First-principles data

Calculations on an H atom (neighbours Ga at 1.69 Å (which has 3 O), Ga at 1.82 Å (2 O); nearest O at 2.59 and 2.74 Å) at an O vacancy holding one H (charge -1; as H on metal; the missing O was bonded to 2 Ga and 1 Zn; nearest metals Ga at 1.7 Å, Ga at 1.8 Å, Zn at 3.1 Å, Zn at 3.3 Å and In at 3.4 Å) in reduced-density amorphous InGaZnO4 (ρ = 5.24 g cm⁻³) with LAK on r2SCAN geometries (remark: such values missed their lab check, which had only other elements; a learned potential made the glass; metals trap two of the electrons, and in HSE06 such forms are almost never as stable as charge +1) yield a NQCC C_Q for ²H of 0.059 MHz and a η (EFG) of 0.36.